Simulation summary

formula  symmetry  system  functional  remark  result
amorphous In-Ga-Zn oxide (In:Ga:Zn = 1:3:2)  -  Ga atom (neighbours O at 1.83, 1.85, 1.95 and 1.96 Å; nearest metal Zn at 2.91 Å; 7.13 Å from the defect) at an O vacancy holding one H (charge 0; as H on metal; the missing O was bonded to 2 Ga and 1 Zn; nearest metals Ga at 1.9 Å, Zn at 1.9 Å, Ga at 2.5 Å, Ga at 3.2 Å and In at 3.4 Å)  r2SCAN meta-GGA  not checked against measurements; a learned potential made the glass; this method's Ga and In couplings were 30 to 70% too small in two measured radicals; the isotropic part lacks core polarization; this form is never the stable one in HSE06  A_iso(⁶⁹Ga) 47.6 MHz; smallest-magnitude principal value of the ⁶⁹Ga hyperfine tensor 46.2 MHz; intermediate-magnitude principal value of the ⁶⁹Ga hyperfine tensor 46.4 MHz; principal ⁶⁹Ga hyperfine coupling constant of largest magnitude 50.3 MHz
fully OH-covered 4H-SiC(0001) with one OH on each top Si site  -  reaction O-H* + Ru(tmm)(CO)3 → O-Ru(CO)3(tmm·H)* (Ru(tmm)(CO)3 = tricarbonyl(trimethylenemethane)ruthenium), 0.98 nm² cell  HSE06-D3(BJ)//r2SCAN+rVV10  not checked against measurements; on the hexagonally stacked one of this polytype's two terraces  adsorbed-product state energy with respect to the isolated reactants (with annealing of the surface) 0.74 eV
Ni₂ZrSi₂  #139  r2SCAN structure  r2SCAN meta-GGA  -  average Fermi velocity 5.62 ×10⁵ m/s
non-defect Si-O bond near the interface of a-SiO₂ covered by a-HfO₂  -  1.3 Å into the amorphous SiO2 from interface 1, total charge 0, reaction: Si-O + HF → Si-F + H-O  r2SCAN+rVV10  one path at one site in one model; an end point may not be fully relaxed; more than one step, with one saddle converged; not checked against measurements  E_a,rev 0.12 eV
sphalerite-type GaN with Ti occupying 12.5% of the cation sublattice and compensating vacancies occupying 4.17% of it  -  stress-free, one quasi-random Ga40Ti6N48 cell  DFT-LDA  not checked against measurements  energy relative to the wurtzite phase 34.5 meV per formula unit
NO* → N* + O* dissociation on Si-terminated RhSi(011) (MnP type, axes b < a < c)  -  -  optB88-vdW//rev-vdW-DF2  the same calculation in rev-vdW-DF2 missed its lab check  activation energy from the adsorbed reactant 0.35 eV
interstitial C near the interfaces of SiO₂ on 4H-SiC(0001) and (000-1)  -  4.5 Å into the amorphous SiO2 from interface 2, the C face, (000-1), of 4H-SiC against SiO2, bonded to 1 O + 1 Si at charge +2, bonded to 1 O + 2 Si at charge -2, Fermi level at the VBM of 4H-SiC, against graphite  r2SCAN meta-GGA  one site in one model; includes a wider rearrangement of the stack; not converged with the cell's size; not checked against measurements  defect formation energy E_f for q = -2 10.10 eV
diamond (carbon)  -  interstitial O atom, in its lowest form at each charge  HSE06 hybrid DFT  -  Ω_rel at q = 0 9.6 Å^3; lower bound over defect orientations of the formation energy change per unit tensile biaxial strain in the (001) plane, defect charge 0 -498 meV/%; biaxial strain coefficient of the defect formation energy ((001) plane, tensile positive), highest value over all orientations, charge state 0 -496 meV/%; rate of change of the formation energy with uniaxial-stress tensile strain along [110], q = 0, lowest value over orientations -451 meV/%; highest slope of formation energy vs. tensile strain among defect orientations, uniaxial stress along [110], charge 0 -42 meV/%
tantalum(III) nitride (TaN)  #187  Co substituting for N, rich limits set by the pure elements or spontaneous vacancies, ignoring other compounds  r2SCAN meta-GGA  not checked against measurements  solution energy of Co under Ta-rich conditions, relative to bulk Co 5.85 eV; solution energy of Co under N-rich conditions, relative to bulk Co 8.51 eV
gas-phase ion-pair dissociation e⁻ + LaHCl₂ → LaHCl⁺ + Cl⁻ + e⁻  -  -  PBE0-D3(BJ)//ωB97X-D3(BJ)  not checked against measurements  0 K thermochemical limit for the reaction 7.54 eV
amorphous form of InGaZnO₄  -  O atom (neighbours Ga at 1.96 Å (which has 4 O), Ga at 2.00 Å (4 O), Ga at 2.02 Å (5 O), In at 2.17 Å (5 O); 2.41 Å from the defect) at an O vacancy (charge +2; the missing O was bonded to 1 In, 2 Ga and 1 Zn; nearest metals In at 2.3 Å, Zn at 2.3 Å, Ga at 2.4 Å, Ga at 2.7 Å and Ga at 2.9 Å)  r2SCAN meta-GGA  such values missed their lab check; a learned potential made the glass; includes a lasting rearrangement of the glass  ¹⁷O quadrupolar coupling constant C_Q -2.95 MHz; η_Q 0.07
amorphous gallium-zinc oxide (1:1 Ga:Zn)  -  O atom (bonded to 1 Ga and 3 Zn; 3.00 Å from the defect) at interstitial H (charge +1; as a hydroxyl; nearest metals Zn at 2.3 Å, Zn at 2.4 Å, Zn at 2.5 Å, Zn at 2.8 Å and Zn at 3.2 Å)  LAK on r2SCAN geometries  such values missed their lab check; a learned potential made the glass  ¹⁷O quadrupolar coupling constant C_Q 3.29 MHz